At the r²SCAN level, Ga2Ru4MnGe6 (I4122) shows a magnetic moment of 0.0 μB/atom.

At the AMSET without the carriers' screening of phonons (r2SCAN's bands fitted to HSE06's, with spin-orbit coupling) level, ZnCu2SiSe2S2 (C2) shows a share of polar phonons in the pure crystal's scattering of holes at 600 K of 97 %, a ratio of the best axis's peak power factor with holes at 600 K by AMSET to the worst axis's at that doping of 1.5, a peak power factor with holes at 600 K by AMSET along the best axis of 23.8 μW/(cm K²), a conductivity with 10¹⁹ holes per cm³ at 600 K by AMSET of 19 S/cm and a mobility with 10¹⁹ holes per cm³ at 600 K by AMSET of 12 cm²/(V s).

At the PBEsol level, Ni3Hg2TeO8 (P4332) (temperature: 300) shows a share of the heat-carrying phonons' scattering that is by four-phonon collisions at 300 K by the Boltzmann equation in PBEsol of 10.5 % and a free path beyond which half of the heat is carried at 300 K by the Boltzmann equation in PBEsol of 9.2 nm.

At the r2SCAN with independent particles and HSE06's gap, where absorption reaches 1 per μm level, Cu2CdGeO4 (P2/m) (remark: by direct transitions alone, 1.05 eV above the indirect gap) shows a photon energy at which absorption reaches 1 per μm of 2.92 eV.

According to r²SCAN, the (001) surface plane of GaRbCs2OS2 (P21/c) has a surface energy of 0.2 J/m2.

At the AMSET without the carriers' screening of phonons (r2SCAN's bands fitted to HSE06's, with spin-orbit coupling) level, AuLuSi (F-43m) (temperature: 300, bands: hse06, carriers: holes, doping: 19) shows a share of polar phonons in the pure crystal's scattering of holes at 300 K of 62 %, a rate at which polar phonons scatter holes in the pure crystal at 300 K of 3.2 per ps, a conductivity with 10¹⁹ holes per cm³ at 300 K by AMSET of 767 S/cm and a Seebeck coefficient with 10¹⁹ holes per cm³ at 300 K by AMSET of 240 μV/K.

At the r²SCAN level, Sc3Hf3Os4Ir2 (Pmm2) shows a magnetic moment of 0.0 μB/atom.

At the r²SCAN level, double perovskite NbScCa2O6 shows a density of 4.28 g/cm³, an energy above competing phases of -25 meV/atom and a cohesive energy of 6.59 eV/atom.

At the r2SCAN+rVV10 level, Rb2KCd7TlIn3Sb13 (Cm) (temperature: 300) shows a lattice thermal conductivity along c at 300 K by the Boltzmann equation in r2SCAN of 0.31 W/(m K).

According to r²SCAN, NpInBa2S6 (P21/c) has a volume of 26 Å³/atom.

At the r²SCAN level, K2SeS4 (Pnma) shows a formation energy of -0.7 eV/atom.

According to r2SCAN+rVV10, the (12-35) surface plane of Sc14LiNa6As7S14 (R-3) has a surface energy of 0.8 J/m2.